Computed values

We ran r2SCAN on Mg2Zn6S2Te5I (space group #8) (long dopant–dopant distance) and found that its a-axis length is 14.68 angstrom, its b-axis length is 17.09 angstrom, its lattice parameter c is 8.575 angstrom and its shortest I–I distance is 7.189 angstrom.

We ran r2SCAN on Au substituting for Sn in PbSnS2 (space group P-1) (1 in 8) (remark: doubtful: the cells may differ in a second way, such as a distortion that only some of them made, so their differences needn't come from the stated change) and found that its a-axis length is 4.239 angstrom, its b-axis length is 7.425 angstrom, its lattice parameter c is 7.059 angstrom, its average nearest-neighbor distance at the 6-coordinate dopant site is 3.005 angstrom and its relative change in volume per atom is 2.256 %.

We ran r2SCAN on Al substituting for Mg in MgCdS2 (space group P-4m2) (1 in 8) and found that its a-axis length is 4.088 angstrom, its lattice parameter c is 11.53 angstrom, its average nearest-neighbor distance at the 4-coordinate dopant site is 2.296 angstrom and its relative change in volume per atom is 0.341 %.

When Pb on the Sb site in lanthanum iridium antimonide (La5Ir2Sb) (space group #69) (substituted fraction x = 1/4) is calculated with PBEsol, the a-axis length is 11.37 angstrom, the b-axis length is 11.38 angstrom, the lattice parameter c is 13.76 angstrom, the average nearest-neighbor distance at the 10-coordinate dopant site is 3.431 angstrom and the relative change in volume per atom is 0.536 %.

We ran r2SCAN on CdHgS2 (space group Pmc21) and found that its a-axis length is 4.182 angstrom, its b-axis length is 7.225 angstrom and its lattice parameter c is 6.809 angstrom.

We ran r2SCAN on S on the P site in ZnGePAs (space group #24) (substituted fraction x = 1/8) and found that its a-axis length is 5.576 angstrom, its b-axis length is 5.559 angstrom, its lattice parameter c is 11.02 angstrom, its average nearest-neighbor distance at the 4-coordinate dopant site is 2.444 angstrom and its relative change in volume per atom is 0.794 %.

When CrPt2Au (space group P4/mmm) is calculated with PBEsol, the a-axis length is 3.932 angstrom and the lattice parameter c is 3.878 angstrom.

When Sn substituting for Mg in geikielite (MgTiO3) (space group R-3) (1 in 8) is calculated with HSE06, the a-axis length is 5.096 angstrom, the lattice parameter c is 14.04 angstrom, the average nearest-neighbor distance at the 6-coordinate dopant site is 2.322 angstrom and the relative change in volume per atom is 3.419 %.